DFT results

When the reaction Hf(CF3COO)4* → Hf vacancy + Hf(CF3COO)4(g) at a top Hf atom (originally bonded to 4 O and 3 Cl) on chlorinated m-HfO2(-111) with 9.2 Cl/nm² (1.31 nm² surface cell) is calculated with ωB97M-V//r2SCAN+rVV10 (remark: not checked against measurements; includes the strain of a crowded layer; may include a rearrangement of the surface), the desorption energy of the volatile etch product is 3.68 eV.
When the reaction Mn(HCOO)* + Cl* → Mn vacancy + MnCl(HCOO)(g) at a top Mn atom (originally bonded to 5 Cl) on MnCl2(10-14) facet (1.58 nm² surface cell) is calculated with r2SCAN+rVV10 (remark: not checked against measurements), the desorption energy of the volatile etch product is 2.90 eV.
When the reaction Zr(CO)* + 4 F* → Zr vacancy + ZrF4(CO)(g) at a top Zr atom (originally bonded to 6 F; already out on the surface, 6.4 Å from its lattice site) on fluorinated (-111) facet of m-ZrO2 carrying 18.0 F per square nanometre (rebuilt surface geometry, in-plane cell area 1.33 nm²) is calculated with HSE06-D3(BJ)//r2SCAN+rVV10 (remark: not checked against measurements; a state may be metastable; the surface has many rebuilt forms, and lower ones may exist; the surface is metastable, as it has a lower form), the desorption energy of the volatile etch product is 2.67 eV.
When the reaction Sn(dmae)2* + 2 F* → Sn vacancy + SnF2(dmae)2(g) (dmae = 2-dimethylaminoethoxide) at a top Sn atom (originally bonded to 6 F) on SnF4(001) facet (1.65 nm² surface cell) is calculated with r2SCAN+rVV10 (remark: not checked against measurements), the desorption energy of the volatile etch product is 4.62 eV.
We ran rev-vdW-DF2//r2SCAN+rVV10 on the reaction Al(OH)3* → Al vacancy + Al(OH)3(g) at a top Al atom (originally bonded to 3 F and 3 O) on F-terminated α-Al2O3(0001) (10.2 F/nm²) (rebuilt surface geometry, in-plane cell area 1.37 nm²) (remark: not checked against measurements; a state may be metastable; the surface has many rebuilt forms, and lower ones may exist) and found that its desorption energy of the volatile etch product is 5.60 eV.
When the reaction In(OiPr)* + 2 F* → In vacancy + InF2(OiPr)(g) at a top In atom (originally bonded to 6 F) on InF3(01-12) (1.17 nm² cell) is calculated with RPBE//r2SCAN+rVV10 (remark: not checked against measurements), the desorption energy of the volatile etch product is 3.24 eV.
We ran HSE06-D3(BJ)//r2SCAN+rVV10 on the reaction FeI* + Cl* → Fe vacancy + FeClI(g) at a top Fe atom (originally bonded to 5 Cl) on FeCl2(10-14) facet (1.50 nm² surface cell) (remark: not checked against measurements; includes a rearrangement of the surface; the vacancy's form may be peculiar to r2SCAN+rVV10) and found that its desorption energy of the volatile etch product is 3.56 eV.
We ran HSE06-D3(BJ)//r2SCAN+rVV10 on the reaction Cu(NMe3)* + Cl* → Cu vacancy + CuCl(NMe3)(g) at a top Cu atom (originally bonded to 3 Cl) on CuCl(110) facet (1.60 nm² surface cell) (remark: not checked against measurements; the whole slab distorted, so it may not be the real surface) and found that its desorption energy of the volatile etch product is 1.96 eV.
We ran RPBE//r2SCAN+rVV10 on the reaction Al(PEt3)* + 3 F* → Al vacancy + AlF3(PEt3)(g) at a top Al atom (originally bonded to 6 F) on α-AlF3(01-12) at its sixfold site (1.92 nm² cell) (remark: not checked against measurements; a state may be metastable) and found that its desorption energy of the volatile etch product is 2.31 eV.
When the reaction Ti(tfac)4* + 4 H* (on O) → Ti vacancy holding 4 H + Ti(tfac)4(g) (tfac = trifluoroacetylacetonate) at a top Ti atom (originally bonded to 5 O) on bare anatase TiO2(101) surface (1.55 nm² surface cell) is calculated with HSE06-D3(BJ)//r2SCAN+rVV10 (remark: not checked against measurements; a state may be metastable; crowded by its periodic images), the desorption energy of the volatile etch product is 3.66 eV.
When the reaction Pd(OH)* + Cl* → Pd vacancy + PdCl(OH)(g) at a top Pd atom (originally bonded to 4 Cl) on (110) facet of α-PdCl2 (1.55 nm² surface cell) is calculated with HSE06-D3(BJ)//r2SCAN+rVV10 (remark: not checked against measurements; another spin state is close in energy), the desorption energy of the volatile etch product is 5.48 eV.
When the reaction Zr(acac)4* → Zr vacancy + Zr(acac)4(g) at a top Zr atom (originally bonded to 6 F) on amorphous ZrF4 (1.39 nm² cell) is calculated with ωB97M-V//r2SCAN+rVV10 (remark: not checked against measurements; a state may be metastable; crowded by its periodic images; one site of one small amorphous model), the desorption energy of the volatile etch product is 2.65 eV.
We ran rev-vdW-DF2//r2SCAN+rVV10 on the reaction HfH4* → HfH4(g) at the added Hf atom (originally bonded to 6 F) on HfF4(100) carrying one additional HfF4 formula unit (1.52 nm² surface cell) (remark: not checked against measurements) and found that its desorption energy of the volatile etch product is 3.60 eV.
We ran RPBE//r2SCAN+rVV10 on the reaction CdI* + F* → Cd vacancy + CdFI(g) at a top Cd atom (originally bonded to 7 F) on CdF2(111) (1.50 nm² cell) (remark: not checked against measurements) and found that its desorption energy of the volatile etch product is 2.07 eV.
We ran HSE06-D3(BJ)//r2SCAN+rVV10 on the reaction YBr3* → Y vacancy + YBr3(g) at a top Y atom (originally bonded to 8 F) on YF3(010) facet (1.66 nm² surface cell) (remark: not checked against measurements) and found that its desorption energy of the volatile etch product is 5.97 eV.
When the reaction GaH3* → Ga vacancy + GaH3(g) at a top Ga atom (originally bonded to 5 F) on GaF3(01-12) at its fivefold site (2.01 nm² surface cell) is calculated with HSE06-D3(BJ)//r2SCAN+rVV10 (remark: not checked against measurements; a state may be metastable), the desorption energy of the volatile etch product is 2.31 eV.
When the reaction Ni(NMe2)* + F* → Ni vacancy + NiF(NMe2)(g) at a top Ni atom (originally bonded to 5 F) on NiF2(110) (1.20 nm² cell) is calculated with HSE06-D3(BJ)//r2SCAN+rVV10 (remark: not checked against measurements), the desorption energy of the volatile etch product is 3.91 eV.
We ran r2SCAN+rVV10 on the reaction Sn(tfac)* + 3 F* → Sn vacancy + SnF3(tfac)(g) (tfac = trifluoroacetylacetonate) at a top Sn atom (originally bonded to 5 O and 1 F) on SnO2(110) (rutile, fluorinated, F coverage 9.3 nm⁻²) (1.29 nm² surface cell) (remark: not checked against measurements; sensitive to the slab's thickness) and found that its desorption energy of the volatile etch product is 5.43 eV.